Rb4Pd2Se3S in Cm; r2SCAN meta-GGA; mean bond length at the S site for 2-fold coordination 2.402 Å; mean bond length at the Se site for 2-fold coordination 2.502 Å
Ba2Bi2O2STe2 in C2/m, #12; HSE06 hybrid DFT; mean bond length at the S site for 2-fold coordination 2.961 Å; mean bond length at the Te site for 2-fold coordination 3.073 Å
B2MgS3Se in Cm, #8; r2SCAN meta-GGA; mean bond length at the S site for 2-fold coordination 1.929 Å; mean bond length at the Se site for 2-fold coordination 2.079 Å
Ga2STe2 in Cc, #9; r2SCAN meta-GGA; mean bond length at the S site for 2-fold coordination 2.228 Å
Pt2Si2S3O3 in Cm; r2SCAN+rVV10; mean bond length at the S site for 2-fold coordination 2.174 Å; mean bond length at the O site for 2-fold coordination 1.825 Å
W2SnSeS4Te in Cm; r2SCAN+rVV10; mean bond length at the S site for 2-fold coordination 2.458 Å; mean bond length at the Se site for 2-fold coordination 2.526 Å
BaAg2HfSeS3 in P1; DFT (PBEsol); mean bond length at the S site for 2-fold coordination 2.409 Å
Ga4Te5S in Cm; r2SCAN meta-GGA; mean bond length at the S site for 2-fold coordination 2.339 Å; mean bond length at the Te site for 2-fold coordination 2.624 Å
Au4Rb4SSe3 in Imm2, #44; r2SCAN meta-GGA (remark: doubtful: two programs disagree under PBEsol); mean bond length at the S site for 2-fold coordination 2.321 Å
Ge2S3Se in Cm, #8; rVV10; mean bond length at the S site for 2-fold coordination 2.274 Å
AlKSSe in C2, #5; r2SCAN meta-GGA; mean bond length at the S site for 2-fold coordination 2.255 Å; mean bond length at the Se site for 2-fold coordination 2.383 Å
KAuS in Pnma; r2SCAN meta-GGA (remark: doubtful: two programs disagree under PBEsol); mean bond length at the S site for 2-fold coordination 2.328 Å